Calculated properties

## CaCu3AlSi in P2/m
DFT-r2SCAN results
mean formation energy of a set of vacancies: 1.18 eV

## V2Tc in P-3m1
DFT-r2SCAN results
mean formation energy of a set of vacancies: 3.16 eV

## ThWCoSi₂ in Cccm, #66
DFT-r2SCAN results
mean formation energy of a set of vacancies: 2.49 eV

## Sc₃Zr₂ZnSb₃ in P6₃/mcm, #193
r2SCAN+rVV10 results
mean formation energy of a set of vacancies: 1.53 eV

## Sc2ReSi2 in Immm
DFT-r2SCAN results
mean formation energy of a set of vacancies: 2.61 eV

## Ti₃Al₆Ge in Cmmm, #65
DFT-PBEsol results
mean formation energy of a set of vacancies: 1.63 eV

## Nb₂OsAl₃ in P6₃/mmc, #194
DFT-r2SCAN results
mean formation energy of a set of vacancies: 2.49 eV

## Sc₄Hf₃ZrFe₁₆ in Cmm2, #35
DFT-r2SCAN results
mean formation energy of a set of vacancies: 3.20 eV

## HfPd in Pnma, #62
DFT-r2SCAN results
mean formation energy of a set of vacancies: 1.99 eV

## TiNbAl₅Si in P4/mmm, #123
DFT-r2SCAN results
mean formation energy of a set of vacancies: 1.54 eV

## ScZrFe₂GeSi in Pmma, #51
DFT-r2SCAN results
mean formation energy of a set of vacancies: 2.28 eV

## ScHfFe₄ in P6₃mc, #186
DFT-r2SCAN results
mean formation energy of a set of vacancies: 2.99 eV

## TiMnAl in P4₁22, #91
DFT-r2SCAN results
mean formation energy of a set of vacancies: 1.88 eV

## Hf₂Zr₃Ge₅ in Cmcm, #63
DFT-r2SCAN results
mean formation energy of a set of vacancies: 1.37 eV

## Nb₃Si₂ in P4/mbm, #127
DFT-r2SCAN results
mean formation energy of a set of vacancies: 1.63 eV

## Zr₁₅Ni₁₆Sn₁₄Sb₂ in Cm, #8
DFT-r2SCAN results
mean formation energy of a set of vacancies: 2.53 eV